{"compound": "InGaZnO₄", "space_group": "P2/m", "system": "vacant gallium site, ordered cation arrangement, net magnetization 1 μB (q = 0), 0 μB (q = -1)", "method": "DD-r2SCAN", "remark": "one charge is never the lowest (negative U); the same atoms are lower as another defect; such values missed their lab check", "free-to-bound emission linewidth at 0 K (hole capture in charge state -1) [eV]": 0.47}